{"compound": "La2Rh", "system": "(11-20) film, about 8 Å thick, with Y for the outermost La", "method": "DFT-r2SCAN", "electron work function [eV]": 3.25}
{"compound": "F₆Na₂Rh", "space_group": "P3̄1m", "method": "DFT-PBEsol", "density of states within about 0.4 eV of the Fermi energy [states/eV per atom]": 0.563, "spin polarization P close to the Fermi level [%]": -58.99, "maximum site-projected spin moment [μ_B]": 0.524}
{"compound": "GeSiSn₂(0 1 0) surface", "space_group": "P2₁/m", "system": "film thickness: 8.6 Å, termination: H", "method": "DFT-PBEsol", "conduction band minimum below the vacuum level [eV]": 3.58}
{"compound": "chalcopyrite As₂CdSn", "system": "iron dopant on a cadmium site, site fraction 1/8", "method": "r²SCAN+rVV10", "remark": "doubtful: it includes the strain energy of another functional's geometry", "substitution energy [eV]": 0.96}
{"compound": "Sr3TiFe2O9", "space_group": "P-3m1", "system": "Ru substituting for Fe, 1 in 6", "method": "r²SCAN+rVV10", "density of states within about 0.4 eV of the Fermi energy [states/eV per atom]": 0.066, "spin polarization P close to the Fermi level [%]": 30.46, "total spin magnetic moment of the cell [μ_B]": 24, "maximum site-projected spin moment [μ_B]": 3.748}
{"compound": "HgSe₃Te₂Zn₄", "space_group": "C2", "method": "DFT-PBEsol", "atomic volume [Å^3/atom]": 25.7}
{"compound": "Ag₂Au₃CuIn₄Sn₂", "space_group": "Fmm2", "method": "PET-OMAD-S (machine-learned potential)", "VRH shear modulus G [GPa]": 13.38, "Hill Young's modulus EH [GPa]": 37.88, "max. Γ phonon freq. (computed cell) [cm^-1]": 177.6, "mixing enthalpy with respect to P4̄m2 Au₂AgIn₂Sn and P4̄m2 Cu₂AgIn₂Sn [meV/atom]": 0.139, "polycrystalline Poisson's ratio ν (Hill average)": 0.415, "isotropic aggregate VP [km s⁻¹]": 3.049}
{"compound": "ScGaN2", "space_group": "Cm", "system": "(010) surface, 8.4 Å film", "method": "HISS", "conduction band minimum below the vacuum level [eV]": 1.91}
{"compound": "ILaPt", "system": "sulfur dopant on an iodine site in a sheet, site fraction 1/8", "method": "r²SCAN+D3(BJ)", "remark": "doubtful", "electron work function [eV]": 4.87}
{"compound": "Ag₅Cu", "space_group": "Amm2", "method": "PET-OMAD-S (machine-learned potential)", "remark": "without LO-TO splitting", "highest-frequency Γ mode without LO–TO splitting [cm^-1]": 183}
{"compound": "Ca₂Ni", "space_group": "Pnma", "method": "DFT-PBEsol", "remark": "without LO-TO splitting", "highest-frequency Γ mode without LO–TO splitting [cm^-1]": 229}
{"compound": "Br₅Cs₂Li₃", "space_group": "C2/m", "method": "DFT-HSE06", "calculated energy gap [eV]": 5.55}
{"compound": "ClLi(112̄0) surface", "space_group": "P6₃/mmc", "system": "10.6 Å thick film", "method": "DFT-PBEsol", "γ_surf [J/m²]": 0.34}
{"compound": "CoPSe", "space_group": "Pca2₁", "method": "DSH", "calculated widest DOS gap near the Fermi level EF [eV]": 1.965, "calculated energy gap between occupied and unoccupied states [eV]": 1.965}
{"compound": "AuCuPt₂(112̄0) surface", "space_group": "P6₃/mmc", "system": "5.5 Å thick film", "method": "DFT-PBEsol", "calculated energy gap [eV]": 0.00}
{"compound": "GeSi₂Sn₃", "space_group": "Cm", "method": "PET-OMat-S (machine-learned potential)", "bulk elastic modulus [GPa]": 49}